Calculated properties

Crystal	Symmetry	Theory	Remark	Result
the Σ75 (7-51)[11-2] symmetric tilt grain boundary in fcc Cu	-	r2SCAN	-	shortest Cu-Cu distance 2.36 Å
gamma-Cu5Zn8	-	rev-vdW-DF2	-	shortest Cu-Cu distance 2.537 Å; shortest Cu-Zn distance 2.516 Å; shortest Zn-Zn distance 2.614 Å
CuP2	P2_1/c	rev-vdW-DF2	-	shortest Cu-Cu distance 2.467 Å; shortest Cu-P distance 2.261 Å; shortest P-P distance 2.213 Å
monoclinic CuF2	-	rev-vdW-DF2	open d shells are described poorly without a U	shortest Cu-Cu distance 3.397 Å; shortest Cu-F distance 1.913 Å; shortest F-F distance 2.707 Å